DFT results

Crystal & Space group & Theory & Electron polaron binding energy E$_p$ [meV] \\
\hline
C$_7$H$_3$N$_2$NaO$_6$ & #152 & r2SCAN+rVV10 and r2SCAN & 251 \\